Our DFT code (r2SCAN) predicts that SiC (polytype 4H, dopant B, dopant concentration 10^18.65/cm³, growth temp. 2000 °C, anion share 1) has a log10 of the hole concentration in cm⁻³ of 17.90, a common logarithm of the compensating charge per cubic centimetre of 13.73 and a supersaturation Δμ of -0.696 eV.

PET-MAD, on a structure that it relaxed and DFT didn't gives the (001) surface of orthorhombic Pd2Ga [Pnma] an E_ads(C) (MLIP relaxation and energy) of 3.16 eV, an adsorption energy E_ads of CH3 (structure optimized and energy computed with a machine-learning interatomic potential) of 0.73 eV and a ΔE_C* − ΔE_CH3* (ML potential, structure optimized with the same potential) of 2.43 eV.

r2SCAN+rVV10 predicts that rhombohedral LaGdBr6 [R3] has an atomic volume of 37 Å^3/atom.

r2SCAN meta-GGA predicts that monoclinic Ca2La2SnO7 [P21] has an atomic volume of 15 Å^3/atom.

r2SCAN meta-GGA predicts that the (310) surface of orthorhombic Ba2NiSi [Cmcm] (another cut) has a surface energy γ of 0.4 J/m2.

BEEF-vdW, on RPBE's structures gives the (001) surface of tetragonal ThInPo [I4/mmm] a C adsorption energy (BEEF-vdW) of 2.75 eV, an E_ads of CO (BEEF-vdW) of -0.57 eV and a ΔE_C* − ΔE_CO* (BEEF-vdW) of 3.32 eV.

DD-RSH-CAM gives orthorhombic Be3Te2Se [Cmc21] a bandgap calculated with the DD-RSH-CAM functional of 3.48 eV.

r2SCAN meta-GGA gives ThIrGe3 [I4mm] an atomic volume of 20 Å^3/atom.

HSE (33% exact exchange) defect energies in mass action gives SnSe (dopant: Na, doping density: 10^18.7/cm³, growth: 425 °C at anion share 1) a log10 of the hole concentration in cm⁻³ of 18.88, a common logarithm of the compensating charge per cubic centimetre of 13.64, a solid solubility as log10(atoms/cm³) of 19.35 and a supersaturation Δμ of -0.153 eV.

r2SCAN+rVV10 gives the (001) surface of tetragonal BaPdGe3 [I4mm] a surface energy γ of 1.1 J/m2.

DFT (PBE) predicts that CsYRu4As4 [P4/mmm] has an atomic volume of 22 Å^3/atom.

r2SCAN meta-GGA gives orthorhombic ScMg2Al20 [Cmmm] a theoretical density of 2.75 g/cc, a decomposition energy (negative if stable) of 40 meV atom⁻¹, a cohesive energy of 3.49 eV atom⁻¹ and an electronic density of states at the Fermi level N(EF) of 0.39 per eV per atom.

Our DFT code (PBEsol) gives Ru: the Ru(0001) surface with 3 C and 1 O added, structure a10f35 an energy referenced to the starting point of 0.10 eV.

r2SCAN+rVV10 predicts that orthorhombic BaYb4Si5 [Cmcm] (no spin) has a ΔHf of -0.7 eV atom⁻¹.

VASP (HSE06 single points, Freysoldt) predicts that threefold vacancy in HfO2 at Δμ(O) = −2 eV has a thermal trap depth of the first electron of 2.10 eV and a relaxation energy for the first trapped electron of 1.30 eV.

r2SCAN meta-GGA predicts that rhombohedral BaNi12B6 [R-3m] has a ΔHf of -0.3 eV atom⁻¹.